Simulation summary

| crystal | space group | system | method | length of lattice vector a [Å] | cell parameter along the b axis [Å] | lattice parameter c [Å] | ρ [g cm⁻³] | mean NN distance [Å] | shortest O–X distance (X in the first shell) [Å] |
|---|---|---|---|---|---|---|---|---|---|
| MgZnO2 | Pmmn | +2.4% uniaxial strain along [001] | DFT (r2SCAN) | 2.994 | 4.191 | 12.28 | 5.246 | 2.096 | 2.096 |